{"compound": "tetragonal K2Li2SSe", "space_group": "No. 99", "system": "point defect V(Li)×, 24-site supercell, all Δμ = 0 relative to the elemental phases", "method": "PBEsol", "defect formation enthalpy ΔH_f [eV]": 3.07}